Computed values

Q: What does DFT-PBE give for a (001) slab of TiHfSi4 [C2/m, no. 12] (14.5 Å film)?
A: The work function is 4.24 eV.

Task: estimate the DFT (r2SCAN) result for silicon-site aluminum (Al_Si) (site 2 of 6) in SnGeSi3 [R3m, no. 160] (1 in 18).
Answer: lattice constant a 4.040 Å, lattice constant c 49.88 Å, mean distance from the doped site to its 4 nearest neighbours 2.480 Å and change in volume per atom 0.560 %

Task: estimate the DFT (LDA) result for Se substituting for Br in vacancy-ordered double perovskite K2PtBr6 [Fm-3m] (1 in 24).
Answer: net spin moment of the cell 1 μB and largest spin moment on one atom 0.441 μB

Q: What does PET-OMat-S (machine-learned potential) give for CuCo [C2/m, no. 12]?
A: The energy of formation is 0.15 eV/atom.

Task: estimate the DFT-PBEsol result for neutral selenium on the manganese site (Se_Mn) in Mn2SSe [R-3m, no. 166] (28-atom cell).
Answer: mean outward shift of the defect site's first shell of neighbours 0.579 Å and largest shift of a host atom 0.712 Å

Q: What does PET-OMat-S+D3(BJ) (machine-learned potential) give for a 2D slab of In6Se5S [Cm, no. 8] (1 layer)?
A: The cleavage energy is 0.31 J/m2.

Task: estimate the DFT-PBE result for a 2D slab of Sn2Zr2S5Se3 (remark: doubtful: it includes the strain energy of another functional's geometry).
Answer: energy of formation -0.87 eV/atom

Task: estimate the revTPSS result for Al2AsSb [R3m, no. 160].
Answer: hole mass (harmonic mean over directions) 0.229 m_e

Q: What does DFT-PBE give for the (11-20) surface of InBi [P63/mmc] (8.7 Å film)?
A: The density of states within about 0.4 eV of the Fermi level is 0.713 states/eV per atom.

Task: estimate the SCAN result for a neutral oxygen vacancy defect (v_O) (site 1 of 2) in TiSrO3 [Amm2, no. 38] (40-atom cell).
Answer: calculated widest gap near the Fermi level 2.517 eV and calculated gap between filled and empty levels 0.000 eV
When undoped TiSrO3 (cubic perovskite, Pm-3m) is measured, the band gap is 3.2 eV.

Q: What does DFT-PBEsol give for the (100) surface of tetragonal BaFe2As2 [I4/mmm] (5.9 Å film)?
A: The surface energy is 1.33 J/m2.

Q: What does r2SCAN+D3(BJ) give for a neutral tungsten vacancy defect (v_W) (site 1 of 3) in MoW3SSe7 [P3m1, no. 156] (36-atom cell) (remark: doubtful: the moment doesn't fit the electron count, so bands are partly filled on this k-mesh)?
A: The net spin moment of the cell is 0.685 μB and the largest spin moment on one atom is 0.084 μB.

Task: estimate the DFT-PBE result for a (11-20) slab of 6R-CaGe2 [R-3m, no. 166] (8.0 Å film) (remark: doubtful).
Answer: work function 3.64 eV

Task: estimate the DFT (r2SCAN) result for SrRbCl3 [P4/mbm, no. 127].
Answer: volume 34.0 Å³/atom

Q: What does DFT-PBE give for a neutral Ga interstitial in GaAl3B2As6 [Cm] (36-atom cell)?
A: The largest shift of a host atom is 1.296 Å.

Q: What does PET-OMat-S (machine-learned potential) give for lead-site bismuth (Bi_Pb) in Sn2PbSSe2 [P3m1, no. 156] (1 in 4)?
A: The substitution energy is 0.76 eV.

Task: estimate the GFN1-xTB (tight binding) result for W3NbS2Se6 [P3m1, no. 156].
Answer: density of states within about 0.4 eV of the Fermi level 0.363 states/eV per atom

Task: estimate the DFT (r2SCAN) result for aluminum-site gallium (Ga_Al) in D019 AlTi3 (1 in 6).
Answer: substitution energy -0.18 eV

Q: What does DFT-PBEsol give for Mo2TiSi6 [C222, no. 21]?
A: The energy of formation is -0.61 eV/atom.

Task: estimate the vdW-DF result for a (010) slab of Cu2MoTi [Pmn2_1, no. 31] (9.6 Å film).
Answer: calculated band gap 0.00 eV

Task: estimate the DFT (LDA) result for a film, in (001) orientation, of LiF (about 10 Å thick).
Answer: ionization energy 8.03 eV

Task: estimate the optB88-vdW result for WTaS4 [Pmma, no. 51] (remark: doubtful: it includes the strain energy of another functional's geometry).
Answer: energy of formation -1.13 eV/atom

Q: What does DFT-PBE give for Al4AgCo [R-3m, no. 166]?
A: The lattice constant a is 4.139 Å and the lattice constant c is 20.69 Å.

Task: estimate the DFT (r2SCAN) result for nitrogen-site sulfur (S_N) in NbZrN2 [P-6m2, no. 187] (1 in 18).
Answer: density of states within about 0.4 eV of the Fermi level 0.377 states/eV per atom